Within DFT-r2SCAN, huntite-type YGa<sub>3</sub>B<sub>4</sub>O<sub>12</sub> is found to have an electronic permittivity of 3.33, a lowest optical vibration at Γ of 42 cm⁻¹ and a highest vibration at Γ, with the longitudinal shift of 1445 cm⁻¹.

PbI<sub>2</sub> in Fm-3m was studied in DFT-r2SCAN, where its electronic permittivity equals 6.63. As measured, PbI2 (P-3m1) has an electronic permittivity of 6.1 (in the basal plane, infrared reflectivity).

K<sub>2</sub>SiO<sub>3</sub> in Cmcm was studied in DFT-r2SCAN, where its electronic permittivity equals 2.39.

Within DFT-r2SCAN, sulvanite VCu<sub>3</sub>S<sub>4</sub> in P-43m is found to have an electronic permittivity of 6.83, a lowest optical vibration of 93 cm⁻¹ and a highest vibration at Γ, with the longitudinal shift of 460 cm⁻¹.

NbTi<sub>2</sub>O<sub>2</sub>N<sub>3</sub> in Cmc2<sub>1</sub> was studied in DFT-r2SCAN, where its electronic permittivity equals 9.40, its lowest optical vibration at Γ equals 109 cm⁻¹, its highest vibration at Γ, with the longitudinal shift equals 847 cm⁻¹, its lowest polar vibration equals 127 cm⁻¹ and its static birefringence equals 4.30.

SnC<sub>2</sub>O<sub>4</sub> in C2/c was studied in DFT-r2SCAN, where its electronic permittivity equals 3.38.

PdAg<sub>2</sub>Cl<sub>4</sub> in P4/mmm was studied in DFT-r2SCAN, where its electronic permittivity equals 4.20, its lowest optical vibration equals -88 cm⁻¹ and its highest vibration at Γ, with the longitudinal shift equals 344 cm⁻¹.

ZrCl<sub>3</sub> in P-62m was studied in DFT-r2SCAN, where its electronic permittivity equals 7.99.